compound, system, method, remark, result
freestanding (001)-oriented monoclinic Hf0.5Zr0.5O2 (P21/c) thin film with a thickness of 6 cation layers, "Hf/Zr planar ordering, 2×1 surface supercell, bare, 2 Y_Hf and 1 V_O per 53 Å² cell, dopants in the second cation layer at the face that was at the lower vacuum level before doping", r²SCAN+rVV10, not checked against measurements; the k-mesh can miss a band edge, IP at the higher-vacuum-level face (pre-doping) 8.13 eV; IP at the lower-vacuum-level face (pre-doping) 8.25 eV; EA at the face with the higher vacuum level prior to doping 4.25 eV; electron affinity at the face with the lower pre-doping vacuum level 4.37 eV; computed band gap (counting any surface states) 3.9 eV
freestanding anatase (I41/amd) TiO2 (101) slab with 6 cation layers, "p(2×1), clean surfaces, 1 Mg on Ti sites plus 1 O vacancy per 39 Å², dopants one cation layer below the surface", one-shot HSE06 on r²SCAN+rVV10 orbitals and geometries, not checked against measurements; the k-mesh can miss a band edge, IE (dopant-side face) 7.96 eV; far-side ionization potential (IP) 8.34 eV
a free-standing (110) film of 6 cation layers cut from rutile (P42/mnm) TiO2, "2×1 cell, bare, doped with 2 Nd for Ti and 1 O vacancy per 38 Å² cell, dopants in the outermost cation layer", r²SCAN+rVV10, not checked against measurements; the k-mesh can miss a band edge; 4f levels left out, IE (dopant-side face) 7.60 eV; far-side ionization potential (IP) 7.51 eV; electron affinity of the surface near the dopants 5.38 eV; depth of the conduction band minimum below the vacuum level of the far face 5.30 eV; computed band gap (counting any surface states) 2.2 eV
4-cation-layer free-standing (001) slab of α-PbO2-structured SnO2 (Pbcn), "indexed with a = 4.7 Å, b = 5.7 Å, c = 5.2 Å, no adsorbates", one-shot HSE06 on r²SCAN+rVV10 orbitals and geometries, not checked against measurements; it may have no barrier to the lower form; only metastable; the k-mesh can miss a band edge, mean IE of the two faces 8.43 eV; electron affinity χ (two-surface average) 6.26 eV
"a free-standing (111) film of 5 cation layers cut from cubic (fluorite, Fm-3m) CeO2", with 3 × (O replaced by 2 F) on each face per 51 Å² cell, r²SCAN+rVV10, the same calculation in HSE06 missed its lab check; the k-mesh can miss a band edge, ionisation potential from the bulk valence band maximum averaged over the two faces 7.71 eV
"freestanding (111)-oriented Hf0.5Zr0.5O2 thin film 6 cation layers thick, cut from the ferroelectric orthorhombic Pca2_1 phase", "polar axis c, Hf and Zr in alternate planes, with 1 × (OH⁻ added on the positive face and H⁺ added on the negative face), doped with 2 La for Hf and 1 O vacancy per 45 Å² cell, dopants in the outermost cation layer at the polarization's positive face", r²SCAN+rVV10, not checked against measurements; sensitive to the arrangement of H; the k-mesh can miss a band edge, surface ionization energy at the positive end of the polarization 5.61 eV; ionization energy of the negative polar surface 6.28 eV; EA of the positively polarized surface 1.23 eV; electron affinity E_vac − EC on the side with negative bound polarization charge 1.90 eV; computed band gap (counting any surface states) 4.4 eV
a free-standing (001) film of 6 cation layers cut from antipolar orthorhombic (Pbca) ZrO2, "indexed on a 10.1 × 5.3 × 5.1 Å cell, bare, doped with 1 Al for Zr and 1 interstitial H per 53 Å² cell, dopants in the middle layers", r²SCAN+rVV10, not checked against measurements; includes a lasting rearrangement of the host; the k-mesh can miss a band edge, IE (higher-E_vac face) 7.70 eV; surface ionization potential on the side where the vacuum level lies lower 6.63 eV; EA (higher-vacuum-level surface) 4.18 eV; χ (surface with lower E_vac) 3.11 eV; computed band gap (counting any surface states) 3.5 eV
isolated slab with 6 metal-atom layers built from bulk antipolar Pbca HfO2 in the (010) orientation, "indices for (a, b, c) = (10.0, 5.2, 5.0) Å, substitutional NH on O sites, 2 per 50 Å² on each side", one-shot HSE06 on r²SCAN+rVV10 orbitals and geometries, not checked against measurements; sensitive to the arrangement of H; the k-mesh can miss a band edge, mean IE of the two faces 7.36 eV; electron affinity χ (two-surface average) 2.50 eV; computed band gap (counting any surface states) 4.9 eV
isolated ZrO2(111) slab of 5 cation planes built from the cubic P-43m phase, "-4.5% biaxial strain, clean surfaces, symmetry-constrained", one-shot HSE06 on r²SCAN+rVV10 orbitals and geometries, this method missed its lab check; keeps its phase only while its symmetry is held; the k-mesh can miss a band edge, ionisation energy from the bulk band edge (polarisation's positive face) 8.55 eV; IE from the bulk valence band edge (P⁻ face) 8.19 eV
freestanding (110)-oriented rutile GeO2 (P42/mnm) film 4 cation layers thick, "(2×1) cell, 2 HCl(ads)/36 Å² on each side", r²SCAN+rVV10, the same calculation in HSE06 missed its lab check; sensitive to the arrangement of H; the k-mesh can miss a band edge, ionisation potential from the bulk valence band maximum averaged over the two faces 7.88 eV
"free-standing (0001) film of hexagonal La2O3, space group P-3m1, 6 cation layers thick", "indexed on a 3.9 × 3.9 × 6.1 Å cell, 2×2 cell, bare, doped with 1 Si for La and 1 N for O per 53 Å² cell, dopants in the second cation layer", one-shot HSE06 on r²SCAN+rVV10 orbitals and geometries, not checked against measurements; the k-mesh can miss a band edge, IE (dopant-side face) 5.99 eV; far-side ionization potential (IP) 5.60 eV; electron affinity of the surface near the dopants 1.32 eV; depth of the conduction band minimum below the vacuum level of the far face 0.92 eV; computed band gap (counting any surface states) 4.7 eV